Computed values

Q: What does r2SCAN on HSE06 geometries give for a nearest-neighbor Hᵢ–Y_Zr pair in HfO₄Zr in Pc, No. 7 (polar orthorhombic phase, Hf and Zr in alternate (001) planes, charge -1, spin 1/2, about C1 symmetry, nucleus: O with 2 Hf at 2.13 to 2.28 Å and 2 Zr at 2.14 to 2.21 Å, 2.21 Å from the atom with the most spin) (remark: this charge is never the stable one)?
A: The atomic spin population (Voronoi partitioning) is 0.051 electrons.